transition state 2 of the aqueous-phase AlCl2(H2O)-SbH2 + HCl reaction (Al–Sb scission, cluster model of AlSb), 3 further explicit waters, etchant at 1 mol/L, its parts already together, direct path with no adduct; at this point: Al-Cl forms and Al-Sb breaks
functional: ωB97M-V/SMD//B3LYP-D4
Al-Sb Wiberg bond order (bond to the leaving group): 0.57
intrinsic atomic orbital charge on the central Al: 1.02 e
intrinsic atomic orbital charge on the leaving Sb: 0.59 e
Al-Cl Wiberg bond order (forming bond): 0.12